{"compound": "Sr4As3", "space_group": "I-43d", "method": "GGA-PBE", "energy of formation [eV per atom]": -1.08}
{"compound": "L12 LaPd3", "method": "DFT-LDA", "remark": "doubtful: it includes the strain energy of another functional's geometry", "energy of formation [eV per atom]": -0.79}
{"compound": "NbTi2O6", "space_group": "P-3m1", "method": "r²SCAN+D3(BJ)-ATM", "remark": "doubtful: it includes the strain energy of another functional's geometry", "energy of formation [eV per atom]": -2.94}
{"compound": "SrSc2ZrO6", "space_group": "Pmc21", "method": "GGA-PBEsol", "energy of formation [eV per atom]": -3.42}
{"compound": "LaY2N3", "space_group": "P-3m1", "method": "GGA-PBEsol", "energy of formation [eV per atom]": -1.70}
{"compound": "BaAl2", "space_group": "P4/nmm", "method": "GGA-PBEsol", "energy of formation [eV per atom]": -0.26}
{"compound": "BeSbSe3", "space_group": "R-3", "method": "PBE+D3(BJ)", "energy of formation [eV per atom]": -0.07}
{"compound": "SiC", "space_group": "P-6m2", "method": "AM05", "energy of formation [eV per atom]": 0.94, "observed": "SiC (phase not stated): formation enthalpy = -15 kcal/mol (298 K)"}
{"compound": "LuBiAl2O6", "space_group": "R3", "method": "GGA-PBEsol", "remark": "doubtful: it includes the strain energy of another functional's geometry", "energy of formation [eV per atom]": -2.70}
{"compound": "BiPCr2O6", "space_group": "R3", "method": "GGA-PBE", "remark": "not the ground state", "energy of formation [eV per atom]": -1.53}
{"compound": "RuNi3Si4", "space_group": "Pm", "method": "GGA-PBEsol", "energy of formation [eV per atom]": -0.62}
{"compound": "ordered AlSe0.875S0.125", "space_group": "P3m1", "method": "optB86b-vdW", "remark": "doubtful: it includes the strain energy of another functional's geometry", "energy of formation [eV per atom]": -0.76}
{"compound": "TiTaMo6", "space_group": "P4/mmm", "method": "GGA-PBE", "energy of formation [eV per atom]": -0.12}
{"compound": "PbGeSi4", "space_group": "P3m1", "method": "RPBE", "energy of formation [eV per atom]": 0.21}
{"compound": "ordered Al0.5Ga0.5P", "space_group": "P3m1", "method": "GGA-PBE", "energy of formation [eV per atom]": -0.52}
{"compound": "Sc3In3AlN7", "space_group": "Cm", "method": "PBE+rVV10L", "remark": "doubtful: it includes the strain energy of another functional's geometry", "energy of formation [eV per atom]": -0.88}
{"compound": "ordered Sn0.5Ge0.1Si0.4", "space_group": "Imm2", "method": "WC", "remark": "doubtful: it includes the strain energy of another functional's geometry", "energy of formation [eV per atom]": 0.11}
{"compound": "stishovite (SiO2)", "space_group": "P42/mnm", "method": "r2SCAN meta-GGA", "remark": "doubtful: it includes the strain energy of another functional's geometry", "energy of formation [eV per atom]": -2.91, "observed": "formation enthalpy = -874.4 kJ/mol, or -3.0207 eV/atom (stishovite, 298 K)"}
{"compound": "ordered Cs0.5Rb1.5Se3", "space_group": "Cm", "method": "PET-MAD-S 1.6 (machine-learned potential)", "energy of formation [eV per atom]": -0.98}
{"compound": "Sc2Y3In3O12", "space_group": "R3", "method": "LAK", "remark": "doubtful: it includes the strain energy of another functional's geometry", "energy of formation [eV per atom]": -3.16}
{"compound": "TaSi2C3", "space_group": "P3m1", "method": "optB88-vdW", "remark": "doubtful: it includes the strain energy of another functional's geometry", "energy of formation [eV per atom]": 0.55}
{"compound": "Al2NiCu", "space_group": "Fm-3m", "method": "GGA-PBE", "energy of formation [eV per atom]": -0.44}
{"compound": "Pt2Ge", "space_group": "P63/mmc", "method": "GGA-PBEsol", "energy of formation [eV per atom]": -0.26}
{"compound": "RhCo4Al7", "space_group": "Pmmm", "method": "GGA-PBEsol", "remark": "doubtful: it includes the strain energy of another functional's geometry", "energy of formation [eV per atom]": -0.33}
{"compound": "Ni3Cu3Sn2", "space_group": "R-3m", "method": "MACE-MPA-0 (machine-learned potential)", "energy of formation [eV per atom]": -0.06}
{"compound": "InGa2AlO6", "space_group": "R3", "method": "MACE-MPA-0+D3(BJ) (machine-learned potential)", "energy of formation [eV per atom]": -2.27}
{"compound": "PdAl2Si2", "space_group": "P-3m1", "method": "DFT-LDA", "energy of formation [eV per atom]": -0.10}
{"compound": "PbSO4", "space_group": "Pmn21", "method": "GGA-PBE", "energy of formation [eV per atom]": -1.43, "observed": "PbSO4 (BaSO4 type, Pnma): formation enthalpy = -918.4 kJ/mol (298 K)"}
{"compound": "ordered Ga0.5Al0.5As", "space_group": "P3m1", "system": "P3m1 order with 33% unlike pairs", "method": "GGA-PBEsol", "energy of formation [eV per atom]": -0.36}
{"compound": "ordered W0.5Mo0.5O3", "space_group": "P4/nmm", "method": "r2SCAN meta-GGA", "energy of formation [eV per atom]": -2.19}
{"compound": "GaAlO3", "space_group": "R-3c", "method": "AM05", "remark": "doubtful: it includes the strain energy of another functional's geometry", "energy of formation [eV per atom]": -2.38}
{"compound": "Ge3HfO8", "space_group": "C2/m", "method": "TPSS", "remark": "doubtful: it includes the strain energy of another functional's geometry", "energy of formation [eV per atom]": -2.14}